First-principles data

Sn7F16 (C2/c) was studied in r²SCAN+rVV10, where its energy above hull equals 5 meV/atom, its cohesive energy equals 4.19 eV/atom, its density equals 4.97 g/cm³ and its formation energy with spin-orbit coupling equals -2.513 eV/atom.